Crystal; Symmetry; Case; Functional; Photodiode electron mobility μn [cm²/(V s)]; Hole drift mobility in the photodiode [cm²/(V s)]
orthorhombic CsGaSb2; #33; wavelength: 670, thickness: 2000, diameter: 20, bias: 3, gap: HSE06, bands: semilocal; AMSET (on r²SCAN's bands); 32.3; 15.6
tetragonal HgGaAlGeAs4; #113; -; AMSET (on HSE06's bands); 4493.5; 204.2
orthorhombic BaZn2Se3; #31; wavelength: 355, thickness: 2000, diameter: 80, bias: 5, gap: HSE06, bands: semilocal; AMSET (on r²SCAN's bands); 82.6; 5.7
LiAgCl2; R-3m; wavelength: 193, thickness: 2000, diameter: 80, bias: 5, gap: HSE06, bands: semilocal; AMSET (on r²SCAN's bands); 22.9; 3.3